DFT results

short-circuited Mo(110)/Hf₀.₅Zr₀.₅O₂(001)/Mo(110) capacitor with a polar Pca2_1 film, 8 cation planes thick, ordered alloy, bcc Mo strained to fit the film, abrupt single-domain model, polarization counted from cubic fluorite, with Ti in place of all the outermost cations at its top interface, polarized away from the top interface; LDA on r2SCAN+rVV10 geometries (remark: not checked against measurements); out-of-plane electric field Ez inside the film (negative if antiparallel to P) 2.0 MV/cm